{"compound": "Sc5Si2Te2", "space_group": "Cmce", "system": "(100) surface, 14.2 Å film", "method": "r²SCAN", "electronic DOS in a window of about ±0.2 eV centered on the Fermi energy [states/eV per atom]": 1.005}
{"compound": "NaMgSb", "space_group": "P4/nmm, tetragonal", "method": "WC", "calculated smallest direct gap [eV]": 1.155}
{"compound": "Ca3Cu4Ga4", "space_group": "I-43m", "method": "MACE-MPA-0 (machine-learned potential)", "polycrystalline longitudinal sound velocity [km/s]": 4.309, "transverse wave speed c_T in a polycrystalline solid [km/s]": 2.218, "elastic Debye temperature θ_D [K]": 274.3}
{"compound": "In5Ga3As8", "space_group": "Pm, monoclinic", "system": "neutral As-site vacancy (site 5 of 8), cell size N_atoms = 32", "method": "r2SCAN50", "calculated largest energy gap near the Fermi level [eV]": 0.210, "calculated HOMO-LUMO gap [eV]": 0.000}
{"compound": "AuAg2S2", "space_group": "I4/mmm", "system": "(101) surface, 7.2 Å film", "method": "r2SCAN+SOC", "remark": "doubtful: it includes the strain energy of another functional's geometry", "surface energy per unit area [J/m²]": 0.43}
{"compound": "MoRhP", "space_group": "Pnma, orthorhombic", "system": "(010) facet, 5.8-Å-thick slab", "method": "r²SCAN", "work function φ [eV]": 4.78}
{"compound": "Zr4TiPt", "space_group": "Amm2, orthorhombic", "method": "GGA-PBEsol", "formation energy per atom [eV per atom]": -0.33}
{"compound": "FeIr3Ag2Rh10", "space_group": "P4mm, tetragonal", "system": "middle one of the dopant pairs", "method": "BEEF-vdW", "remark": "doubtful", "total spin magnetic moment of the cell [Bohr magnetons]": 4.597}
{"compound": "GeSi11", "space_group": "P31m, trigonal", "system": "substitutional Sb impurity at the Si site (site 5 of 5), 1/66 substitution", "method": "LDA", "calculated largest energy gap near the Fermi level [eV]": 0.289, "calculated HOMO-LUMO gap [eV]": 0.000}
{"compound": "ScSbSe2Te", "space_group": "P1, triclinic", "system": "substitutional Sn impurity at the Sb site (next to 6 Se), 1/6 substitution", "method": "HSE06+D3(BJ)", "substitutional energy [eV]": -0.16}
{"compound": "barium trisulfide", "space_group": "Aea2, orthorhombic", "system": "(100) facet, 10.3-Å-thick slab", "method": "r²SCAN", "E_vac − E_VBM [eV]": 4.45}
{"compound": "ZnMoF6", "space_group": "R-3", "system": "(11-20) surface, 10.4 Å film", "method": "r2SCAN+rVV10", "maximum spin magnetic moment on a single atom [Bohr magnetons]": 1.264}